First-principles data

crystal & space group & case & theory & work function [eV] \\
\hline
YNiSi3 & Cmmm & (010) surface, ending in 2 Si over Ni & r²SCAN & 5.30 \\
YbCuW$_{2}$O$_{8}$ & P2/c & (011) surface, top layer O (out of CuO), then a half-occupied layer of O, Cu (out of CuO) and W & r²SCAN & 6.25 \\
FeCo$_{2}$Al$_{3}$ & P4/mmm & (100) surface, top layer FeCo$_{2}$, then 3 Al & r²SCAN & 4.33 \\
CuAl & P2$_{1}$/m & (001) surface, top layer Al, then Cu & r²SCAN & 4.56 \\
CaPd$_{3}$P & Aea2 & (111) surface, top layer P, then P and Ca$_{2}$Pd$_{3}$ & r²SCAN & 4.59 \\
inverse Heusler Fe$_{2}$CoGe & - & (110) surface, top layer Fe$_{2}$CoGe, then Fe$_{2}$CoGe & r²SCAN & 4.63 \\
tetragonal Co2Ge2Ho & I4/mmm & (001) surface, Ho-terminated, with Ge beneath & r²SCAN & 2.75 \\
Zr$_{5}$Sn$_{3}$P & P6$_{3}$/mcm & (10$\bar{1}$0) surface, top layer Sn, then Zr & r²SCAN & 4.32 \\
MgInCr$_{4}$Se$_{8}$ & F$\bar{4}$3m & (111) surface, top layer Mg, then 3 Se & r²SCAN & 5.90 \\
PdTe$_{5}$ & P2/m & (100) surface, top layer Te, then Te and PdTe & r2SCAN+rVV10 & 4.88 \\
CaLaBiFeO6 & Pc & (10-1) surface, ending in O over O, O and LaBiFe & r²SCAN & 4.52 \\
Pd$_{2}$AuBi & Fm$\bar{3}$m & (100) surface, top layer 2 Pd, then AuBi & r²SCAN & 4.65 \\
L12 YIn$_{3}$ & - & (100) surface, top layer YIn, then 2 In & r²SCAN & 3.39 \\
cubic Cr2Te4Zn & Fd-3m & (110) surface, ZnCrTe2-terminated, with Te beneath & r2SCAN+rVV10 & 4.91 \\
orthorhombic thulium barium copper oxide & - & (001) surface, top layer Ba, then O & r²SCAN & 1.86 \\
La$_{6}$SnO$_{12}$ & P$\bar{1}$ & (20$\bar{1}$) surface, top layer O, then 3 O & r²SCAN & 5.28 \\
Sr$_{3}$Bi$_{2}$O & Cmcm & (010) surface, top layer Sr, then Bi & r2SCAN+rVV10 & 2.76 \\
ordered ZrSb$_{0.5}$P$_{0.5}$ & P6$_{3}$/mmc & (0001) surface, top layer Zr, then P & r²SCAN & 4.00 \\
LaRu2GeP & I4mm & (001) surface, ending in half a plane of La over Ge & r²SCAN & 2.02 \\
thorium tetraboride & P4/mbm & (211) surface, top layer B, then B and ThB$_{4}$ & r²SCAN & 3.79 \\
L21 YAu$_{2}$In & - & (111) surface, top layer Au, then Y & r²SCAN & 4.21 \\
V6C2N & P-31m & (10-11) surface, ending in V over V and C & r²SCAN & 3.16 \\
La$_{16}$Al$_{13}$ & P$\bar{6}$2m & (0001) surface, top layer 3 La, then Al & r²SCAN & 2.19 \\
zinc-blende Ge$_{0.5}$Si$_{0.5}$ & F$\bar{4}$3m & (111) surface, top layer Ge, then Si & r²SCAN & 4.73 \\